Calculated properties

Calculations on the band of the C-H stretch of CH3 bonded to N (the 3rd highest in wavenumber of 3 such; one mode per cell) at the reacting site after the step O-H* + Hf(NMe2)4 → O-Hf(NMe2)3* + HNMe2 on AlN(10-10) with OH and H coadsorbed one per site on all first-layer Al and N atoms respectively (0.9 nm² per periodic cell) with r2SCAN+rVV10 (remark: the product may have lower forms) yield a mean length of the stretching bonds of 1.106 Å. Calculations on the band of the O-H stretch of hydrogen-bonded OH bonded to two Al (the 2nd highest in wavenumber of 4 such; one mode per cell) at the reacting site after the step O-H* + (O)2HfCl2* → (O)3HfCl* + HCl (earlier: HfCl4 binds at O-H and loses Cl as HCl, then the grafted group loses Cl as HCl to another O-H) on hydroxylated α-Al2O3(0001) surface with 15.3 bridging OH groups per nm² (1.4 nm² per periodic cell) with PBEsol (remark: the product may have lower forms) yield a mean length of the stretching bonds of 0.978 Å. Calculations on the band of the N-C stretch of CH3 bonded to N (mixed with the N-C stretch of CH2 bonded to two Mo and N; one mode per cell) at the reacting site after the step NMe2* → MeN=CH2* + H* (earlier: NMe2 is adsorbed alone) on bare Mo(110) (1.1 nm² cell) with rev-vdW-DF2 (remark: the product may have lower forms) yield a mean length of the stretching bonds of 1.467 Å. With r2SCAN+rVV10, we obtain for the band of the Hf-O stretch of OH bonded to Hf and Ru (one mode per cell) at the reacting site after the step O-H* + Ru(EtCp)(dmpd) → O-Ru(EtCp)* + Hdmpd (dmpd = 2,4-dimethylpentadienyl) on hydroxylated monoclinic HfO2(-111) slab carrying 2.3 bridging and 2.3 terminal OH groups per square nanometer (1.3 nm² per periodic cell) (remark: the product may have lower forms) a mean length of the stretching bonds of 2.078 Å, a Cartesian force constant between the bond's two atoms (along the bond) of 10.3 eV/Å² and a share of the named motion in the band of 44 %. With rev-vdW-DF2, we obtain for the band of the antisymmetric Si-N stretch of NH bonded to two Si (one mode per cell) at the reacting site after the step N-H* + SiH3(NiPr2) → N-SiH3* + HNiPr2 on (0001) face of beta-Si3N4 carrying 6.0 NH2 sites and 6.0 NH sites per nm² (1.5 nm² per periodic cell) (remark: the product may have lower forms) a mean length of the stretching bonds of 1.725 Å. Calculations on the band of the Si-C stretch of CH3 bonded to Si (one mode per cell) at the reacting site after the step SiH3CH3(g) → SiH3* + CH3* (at the two atoms of one dimer (bare Si and bare Ge)) on otherwise H-terminated Si(001)-2×1 (2.4 nm² per periodic cell) with rev-vdW-DF2 (remark: the product may have lower forms) yield a mean length of the stretching bonds of 1.897 Å. With PBEsol, we obtain for the band of the antisymmetric C-H stretch of CH3 bonded to C (4 modes per cell) at the reacting site before the step O-SiH2(NEt2)* + H2O → O-SiH2(OH)* + HNEt2 (earlier: SiH2(NEt2)2 binds at O-H and loses NEt2 as HNEt2) on a-InGaZnO4 (6.9 OH/nm²) (1.2 nm² per periodic cell) (remark: one small patch, and a learned potential made the glass) a mean length of the stretching bonds of 1.103 Å. Calculations on the band of the Si-O stretch of OH bonded to Si (mixed with the bend of OH bonded to Si; motion of the slab's own bonds; the 3rd highest in wavenumber of 3 such; one mode per cell) at the reacting site after the step O-HfBr3* + H → O-HfBr2* + HBr (earlier: HfBr4 binds at O-H and loses Br as HBr) on OH-terminated α-cristobalite SiO2(101) with 4.9 single Si-OH groups per nm² (1.6 nm² per periodic cell) with rev-vdW-DF2 (remark: the product may have lower forms) yield a mean length of the stretching bonds of 1.653 Å.